First-principles data

Sr3AsN [C2/m] was studied in r²SCAN+rVV10, where its first-neighbor distance r(Sr–N) equals 2.42 Å and its first-neighbor distance r(Sr–As) equals 3.31 Å.

Within r²SCAN+rVV10, Ba4Se3Br [I4/mmm] is found to have an intraband plasma frequency of 2.85 eV, a √⟨v_F²⟩ of 6.30 ×10⁵ m/s, a product of electrical resistivity ρ and carrier mean free path λ of 38.4 ×10⁻¹⁶ Ω m², a min. plasma freq. of 2.58 eV, a plasma frequency along the direction where it is highest of 2.98 eV and a ρλ along the most favorable axis of 35.0 ×10⁻¹⁶ Ω m².

AuHf3N2 [P63/mmc] was studied in r²SCAN, where its real dielectric function ε1(633 nm) equals -7.7 and its imaginary part of the dielectric function at 633 nm equals 16.

Within GW (G0W0@r²SCAN), AgBiO2 [P2_1/m] is found to have a QP renormalization factor Z_VBM of 0.75 and a Z(CBM) of 0.81.

IOF3 [P2_12_12_1] was studied in r²SCAN + spin-orbit coupling, where its SOC-induced valence-band spin splitting equals 8 meV, its valence-band spin-splitting coefficient α equals 0.07 eV Å and its conduction-band spin splitting equals 520 meV.

Within r²SCAN+U, BiMnNbO5 [P-1] is found to have a fractional change in magnetic moment per fractional change in volume of 0.04 and a B of 46.1 GPa.

SrPdSn6 [Amm2] was studied in r²SCAN, where its intraband plasma frequency equals 4.86 eV, its √⟨v_F²⟩ equals 7.49 ×10⁵ m/s, its product of electrical resistivity ρ and carrier mean free path λ equals 16.5 ×10⁻¹⁶ Ω m², its min. plasma freq. equals 3.90 eV, its plasma frequency along the direction where it is highest equals 5.62 eV and its ρλ along the most favorable axis equals 12.9 ×10⁻¹⁶ Ω m².

Tl6CdF8 [R-3] was studied in r²SCAN shifted to the HSE06 gap, where its index of refraction at 589 nm for light polarized perpendicular to the c-axis equals 1.99 and its c-axis refractive index at 589 nm equals 2.10.